DFT results

With PBEsol with a finer k-mesh on r2SCAN+rVV10 geometries, we obtain for a short-circuited RuAl(110)/Hf0.5Zr0.5O2(001)/RuAl(110) capacitor with a ferroelectric Pca2_1 film (8 cation planes thick, ordered alloy, CsCl-type RuAl strained to fit the film, abrupt single-domain model, polarization counted from cubic fluorite, polarized from bottom to top, with one O vacancy in the outermost layer at the top interface, one per 79 Å², neutral cell) (remark: not checked against measurements) a VFE (uncorrected, relative to O2 at 0 K) of 3.62 eV.
Calculations on a shorted capacitor of polar (Pca21) Hf0.5Zr0.5O2 (001) between Mo(110) electrodes (8 cation planes thick, ordered alloy, bcc Mo strained to fit the film, abrupt single-domain model, polarization counted from cubic fluorite, polarized from bottom to top, with one O vacancy between cation planes 2 and 3 from the bottom, on a site that is threefold in the bulk, one per 79 Å², neutral cell) with PBEsol with a finer k-mesh on r2SCAN+rVV10 geometries (remark: not checked against measurements) yield a VFE (uncorrected, relative to O2 at 0 K) of 6.00 eV.